First-principles data

We ran HSE06 on Ga$_2$MgSSe$_3$ (P1) (-1% [001] uniaxial strain) and found that its volume per atom is 24.8 Å³/atom.

We ran HSE06 on Al$_2$B$_3$N$_3$P$_2$ (R3m) and found that its average DOS within approximately ±0.2 eV of the Fermi level is 0.103 states/eV per atom.